Formula & Symmetry & Method & Computed band gap [eV] \\
\hline
Tl3Cs2I2Br3 & C2/m, #12 & LAK & 2.96 \\